Calculated properties

| crystal | space group | system | theory | remark | result | measured |
|---|---|---|---|---|---|---|
| K2HgSiTe4 | P4/nbm | P-42m order with 100% unlike pairs | DFT-LDA | doubtful: it includes the strain energy of another functional's geometry | energy relative to the I-42m order 12.50 meV/atom | - |
| In4AlP4Sb | Imm2 | +1.5% biaxial strain in the (001) plane | LAK | - | volume 28 Å³ per atom | - |
| NiPtCu6 | No. 123 | - | r²SCAN | - | formation energy -0.1 eV per atom | - |
| CBr3F3Si | No. 12 | - | Hartree-Fock | - | calculated smallest direct gap 13.15 eV | - |
| C3H5NSe2 | No. 2 | - | rVV10 | without LO-TO splitting | highest zone-center phonon 3104 cm⁻¹ | - |
| C8H26Al2N4 | No. 2 | under 3 GPa | vdW-DF | - | electron effective mass 1.24 electron masses | - |
| CoFe | Pmma | - | GGA-PBEsol | not the ground state | density 9.601 g/cm³; mean distance to the nearest neighbour 2.389 Å; lattice constant a 3.884 Å; lattice constant b 2.417 Å; lattice constant c 4.230 Å; mean distance from the Co site to its 12 nearest neighbours 2.413 Å | CoFe (phase not stated): density 8031 kg/m³ |
| HfW2O8 (hafnium tungstate) | No. 164 | (0001) plane strained biaxially by +2% | rev-vdW-DF2 | - | lattice constant a 6.027 Å; lattice constant c 5.424 Å; density 6.560 g/cm³; mean distance to the nearest neighbour 1.813 Å; shortest distance from O to its first shell of neighbours 1.742 Å; longest distance from O to its first shell of neighbours 1.818 Å | - |